[HISS] O vacancy with 2 added H atoms near the amorphous Al2O3/amorphous InGaZn4O7 interface, 0.2 Å into the amorphous InGaZn4O7 from interface 2 (remark: one site in one model; shallow levels aren't counted; the passivant doesn't stay bonded at the defect; includes a wider rearrangement of the stack): q(E_F = E_VBM), a-InGaZn4O7 = 4 e, stable defect charge for the Fermi level at the bottom of the conduction band of amorphous InGaZn4O7 = 2 e
[DFT-r2SCAN] an O vacancy with added S near the interface of amorphous HfO2 on amorphous InGaZn4O7, 0.6 Å into the amorphous InGaZn4O7 from interface 1 (remark: one site in one model; shallow levels aren't counted; includes a wider rearrangement of the stack): q(E_F = E_VBM), a-InGaZn4O7 = 2 e, stable defect charge for the Fermi level at the bottom of the conduction band of amorphous InGaZn4O7 = 0.00 e